{"compound": "glassy InGaZnO₄", "system": "O atom (bonded to 2 Ga and 1 Zn; 2.88 Å from the defect) at an O vacancy (charge 0; the missing O was bonded to 2 Ga and 1 Zn; nearest metals Ga at 2.3 Å, Zn at 2.7 Å, Ga at 3.1 Å, Ga at 3.2 Å and Zn at 3.5 Å)", "method": "DFT (r2SCAN)", "remark": "not checked against measurements; a learned potential made the glass; includes a lasting rearrangement of the glass; with the core hole its sign may differ", "initial-state O 1s binding-energy shift (relative to its element's mean in the defect-free film) [eV]": 0.14, "initial-state O 1s binding-energy shift (relative to the same atom without the defect) [eV]": 0.07}